First-principles data

When a bismuth-for-titanium substitution (Bi_Ti) in cubic SrTiO3 is calculated with r2SCAN meta-GGA (remark: this charge state isn't settled), the d_min(Bi–O), q = +1 is 2.04 angstrom, the displacement of Bi from the lattice site in charge state +1 is 0.00 angstrom, the d_min(Bi–O), q = -1 is 2.19 angstrom and the displacement of Bi from the lattice site in charge state -1 is 0.07 angstrom.
When a bismuth-for-silicon substitution (Bi_Si) in zircon-type ZrSiO4 is calculated with DD-RSH-CAM, the d_min(Bi–O), q = +1 is 1.90 angstrom, the displacement of Bi from the lattice site in charge state +1 is 0.03 angstrom, the d_min(Bi–O), q = 0 is 2.00 angstrom, the displacement of Bi from the lattice site in charge state 0 is 0.42 angstrom, the d_min(Bi–O), q = -1 is 2.07 angstrom and the displacement of Bi from the lattice site in charge state -1 is 0.55 angstrom.